Simulation summary

According to DFT-PBEsol, the (110) surface of La2OSe2 in Cmc21 (4.0 Å film) has an electron affinity (EA) of 2.66 eV.